First-principles data

compound	symmetry	system	method	formation energy per atom [eV per atom]
B₂O₆W	P2/c	-	r²SCAN	-2.40
Ba₄Hf₂MoO₁₀	I4/mmm	no spin	r²SCAN	-3.25
C₈Sc₃Ti₁₃	R3̄m	-	r²SCAN	-0.67
F₂Se₄Zn₅	I4₁/amd	-	r2SCAN+rVV10	-1.29
AuCa₂Cu₆O₂₄Pt₇	P1̄	-	r2SCAN+U	-0.96
ordered ZnI₁.₅Br₀.₅	Cmc2₁	-	HSE	-0.81
MgZnTe2	P-4m2	-	HSEsol	-0.78
Al₇IrRe₅	I4mm	-	GGA-PBEsol	-0.35